Simulation summary

A15 V3Sb, r2SCAN-relaxed structure
functional: r2SCAN
ρ₀ × λ, isotropic constant electron mean free path: 31.0 ×10⁻¹⁶ Ω m²

Al2 Ba3 Sn2 [Immm], r2SCAN-optimized geometry with lattice parameters a < b < c
functional: HSE06
ρ₀λ product along a (constant mean free path approximation): 32.1 ×10⁻¹⁶ Ω m²
ρ₀λ product along b (constant mean free path approximation): 44.9 ×10⁻¹⁶ Ω m²
product of bulk resistivity and electron mean free path for current along c, with constant mean free path: 405 ×10⁻¹⁶ Ω m²
resistivity × mean free path (constant MFP, based on direction-averaged conductivity): 53.6 ×10⁻¹⁶ Ω m²

PdAl2 [Fm-3m]
functional: r2SCAN
remark: not checked against measurements
ρ₀ × λ, isotropic constant electron mean free path: 7.86 ×10⁻¹⁶ Ω m²

In2 Pd8 Se1 [P4/mmm], r2SCAN-relaxed structure
functional: r2SCAN + SOC
ρ₀λ product along a (constant mean free path approximation): 25.7 ×10⁻¹⁶ Ω m²
product of bulk resistivity and electron mean free path for current along c, with constant mean free path: 39.9 ×10⁻¹⁶ Ω m²
resistivity × mean free path (constant MFP, based on direction-averaged conductivity): 29.1 ×10⁻¹⁶ Ω m²

Ga2 Mg1 [Pbam], crystal structure from r2SCAN, cell edges c, a, b in order of increasing length
functional: r2SCAN + SOC
ρ₀λ product along a (constant mean free path approximation): 19.5 ×10⁻¹⁶ Ω m²
ρ₀λ product along b (constant mean free path approximation): 32.5 ×10⁻¹⁶ Ω m²
product of bulk resistivity and electron mean free path for current along c, with constant mean free path: 12.0 ×10⁻¹⁶ Ω m²
resistivity × mean free path (constant MFP, based on direction-averaged conductivity): 18.1 ×10⁻¹⁶ Ω m²

La2IrIn8 [P4/mmm], r2SCAN structure
functional: r2SCAN
ρ₀λ product along a (constant mean free path approximation): 14.4 ×10⁻¹⁶ Ω m²
product of bulk resistivity and electron mean free path for current along c, with constant mean free path: 35.7 ×10⁻¹⁶ Ω m²
resistivity × mean free path (constant MFP, based on direction-averaged conductivity): 18.0 ×10⁻¹⁶ Ω m²

half-Heusler MgNiSb, r2SCAN-relaxed structure
functional: LAK
ρ₀ × λ, isotropic constant electron mean free path: 10.5 ×10⁻¹⁶ Ω m²

Ca3 Ge4 Ir4 [I-43m], r2SCAN-relaxed structure
functional: r2SCAN + SOC
ρ₀ × λ, isotropic constant electron mean free path: 33.1 ×10⁻¹⁶ Ω m²

Sr2Pb3 [P4/mbm], r2SCAN structure
functional: r2SCAN
ρ₀λ product along a (constant mean free path approximation): 21.2 ×10⁻¹⁶ Ω m²
product of bulk resistivity and electron mean free path for current along c, with constant mean free path: 22.7 ×10⁻¹⁶ Ω m²
resistivity × mean free path (constant MFP, based on direction-averaged conductivity): 21.7 ×10⁻¹⁶ Ω m²

SrZn2 [Imma], r2SCAN structure, axes a < c < b
functional: r2SCAN + SOC
ρ₀λ product along a (constant mean free path approximation): 20.7 ×10⁻¹⁶ Ω m²
ρ₀λ product along b (constant mean free path approximation): 19.7 ×10⁻¹⁶ Ω m²
product of bulk resistivity and electron mean free path for current along c, with constant mean free path: 19.7 ×10⁻¹⁶ Ω m²
resistivity × mean free path (constant MFP, based on direction-averaged conductivity): 20.0 ×10⁻¹⁶ Ω m²

Ge1 Ni2 Zn1 [Fm-3m], r2SCAN-relaxed structure
functional: r2SCAN
ρ₀ × λ, isotropic constant electron mean free path: 7.17 ×10⁻¹⁶ Ω m²

Pt3 Tl2 [P6_3/mmc], r2SCAN-relaxed structure
functional: LAK
ρ₀λ product along a (constant mean free path approximation): 64.3 ×10⁻¹⁶ Ω m²
product of bulk resistivity and electron mean free path for current along c, with constant mean free path: 74.3 ×10⁻¹⁶ Ω m²
resistivity × mean free path (constant MFP, based on direction-averaged conductivity): 67.3 ×10⁻¹⁶ Ω m²

Ca1 Hg1 Sn1 [P6_3mc], r2SCAN-relaxed structure
functional: HSE06
ρ₀λ product along a (constant mean free path approximation): 85.2 ×10⁻¹⁶ Ω m²
product of bulk resistivity and electron mean free path for current along c, with constant mean free path: 199 ×10⁻¹⁶ Ω m²
resistivity × mean free path (constant MFP, based on direction-averaged conductivity): 105 ×10⁻¹⁶ Ω m²

quicksilver [R-3m], r2SCAN-relaxed structure
functional: r2SCAN
remark: the lattice has imaginary phonons at 295 K in one or more functionals
ρ₀λ product along a (constant mean free path approximation): 14.2 ×10⁻¹⁶ Ω m²
product of bulk resistivity and electron mean free path for current along c, with constant mean free path: 10.4 ×10⁻¹⁶ Ω m²
resistivity × mean free path (constant MFP, based on direction-averaged conductivity): 12.6 ×10⁻¹⁶ Ω m²

Ir3 Sn7 [Im-3m], r2SCAN-relaxed structure
functional: LAK
remark: its Fermi surface is small, so slight doping could change this greatly
ρ₀ × λ, isotropic constant electron mean free path: 507 ×10⁻¹⁶ Ω m²

LaIrIn2 [Cmcm], r2SCAN structure, axes a < c < b
functional: PBEsol
ρ₀λ product along a (constant mean free path approximation): 19.1 ×10⁻¹⁶ Ω m²
ρ₀λ product along b (constant mean free path approximation): 20.4 ×10⁻¹⁶ Ω m²
product of bulk resistivity and electron mean free path for current along c, with constant mean free path: 15.8 ×10⁻¹⁶ Ω m²
resistivity × mean free path (constant MFP, based on direction-averaged conductivity): 18.2 ×10⁻¹⁶ Ω m²

Au1 Cl1 Te2 [Cmcm], DFT-r2SCAN optimised structure, a0 < c0 < b0
functional: r2SCAN + SOC
remark: without dispersion, so weakly bound layers or chains may lie too far apart; its Fermi surface is small, so slight doping could change this greatly
ρ₀λ product along a (constant mean free path approximation): 110 ×10⁻¹⁶ Ω m²
ρ₀λ product along b (constant mean free path approximation): 3090 ×10⁻¹⁶ Ω m²
product of bulk resistivity and electron mean free path for current along c, with constant mean free path: 138 ×10⁻¹⁶ Ω m²
resistivity × mean free path (constant MFP, based on direction-averaged conductivity): 180 ×10⁻¹⁶ Ω m²

In1 La2 Pd2 [P4/mbm], r2SCAN-relaxed structure
functional: r2SCAN
ρ₀λ product along a (constant mean free path approximation): 18.1 ×10⁻¹⁶ Ω m²
product of bulk resistivity and electron mean free path for current along c, with constant mean free path: 17.8 ×10⁻¹⁶ Ω m²
resistivity × mean free path (constant MFP, based on direction-averaged conductivity): 18.0 ×10⁻¹⁶ Ω m²

gamma-TiCu
functional: r2SCAN
remark: not checked against measurements
ρ₀λ product along a (constant mean free path approximation): 9.80 ×10⁻¹⁶ Ω m²
product of bulk resistivity and electron mean free path for current along c, with constant mean free path: 16.0 ×10⁻¹⁶ Ω m²
direction-averaged ρ₀λ product (constant mean free path approximation): 11.3 ×10⁻¹⁶ Ω m²

C49 zirconium disilicide, crystal structure from r2SCAN, cell edges c, a, b in order of increasing length
functional: LAK
ρ₀λ product along a (constant mean free path approximation): 22.1 ×10⁻¹⁶ Ω m²
ρ₀λ product along b (constant mean free path approximation): 42.4 ×10⁻¹⁶ Ω m²
product of bulk resistivity and electron mean free path for current along c, with constant mean free path: 18.2 ×10⁻¹⁶ Ω m²
resistivity × mean free path (constant MFP, based on direction-averaged conductivity): 24.2 ×10⁻¹⁶ Ω m²

Ag5 Ba1 [P6/mmm]
functional: r2SCAN + SOC
remark: not checked against measurements
ρ₀λ product along a (constant mean free path approximation): 21.5 ×10⁻¹⁶ Ω m²
product of bulk resistivity and electron mean free path for current along c, with constant mean free path: 9.07 ×10⁻¹⁶ Ω m²
direction-averaged ρ₀λ product (constant mean free path approximation): 14.7 ×10⁻¹⁶ Ω m²

rock salt tantalum(IV) carbide, r2SCAN-relaxed structure
functional: HSE06
ρ₀ × λ, isotropic constant electron mean free path: 7.00 ×10⁻¹⁶ Ω m²

B19 WIr [Pmma]
functional: PBEsol
remark: not checked against measurements
ρ₀λ product along a (constant mean free path approximation): 6.75 ×10⁻¹⁶ Ω m²
ρ₀λ product along b (constant mean free path approximation): 6.79 ×10⁻¹⁶ Ω m²
product of bulk resistivity and electron mean free path for current along c, with constant mean free path: 9.14 ×10⁻¹⁶ Ω m²
direction-averaged ρ₀λ product (constant mean free path approximation): 7.41 ×10⁻¹⁶ Ω m²

hexagonal ZrPt3, r2SCAN-relaxed structure
functional: r2SCAN + SOC
ρ₀λ product along a (constant mean free path approximation): 96.8 ×10⁻¹⁶ Ω m²
product of bulk resistivity and electron mean free path for current along c, with constant mean free path: 43.6 ×10⁻¹⁶ Ω m²
resistivity × mean free path (constant MFP, based on direction-averaged conductivity): 68.8 ×10⁻¹⁶ Ω m²